r²SCAN and HSE06 run on orthorhombic Ca3MnN3 (Cmcm, orthorhombic) finished: highest LO frequency of the IR-active modes = 810 cm-1
HSE06 + SOC run on trigonal MoSeS (P-3m1, trigonal), electrons as charge carriers finished: (PF/τ)_max (300 K) = 35 ×10¹⁰ W/(m K² s), (PF/τ)_max (600 K) = 72 ×10¹⁰ W/(m K² s), (PF/τ)_max (900 K) = 92 ×10¹⁰ W/(m K² s)
DFT-r2SCAN run on orthorhombic BaSrMgAs2 (Cmc21, orthorhombic) finished: powder SHG coefficient = 9.04 pm/V, maximum SHG coefficient d for parallel pump and harmonic polarizations = 21.9 pm/V, Miller coefficient = 0.029 pm/V
DFT-r2SCAN run on monoclinic Cu2HgSiTeS3 (Cm, monoclinic) finished: average Cu vibrational frequency ωav = 109 cm-1, average Hg vibrational frequency ωav = 57 cm-1, average Si vibrational frequency ωav = 356 cm-1, average Te vibrational frequency ωav = 125 cm-1, average S vibrational frequency ωav = 259 cm-1